PW91 run on Hf2TiSi3C6 [#157] (remark: doubtful: it includes the strain energy of another functional's geometry) finished: HfSiC2–TiSiC2 mixing energy (P3m1 endmembers as reference) = -4.895 meV/atom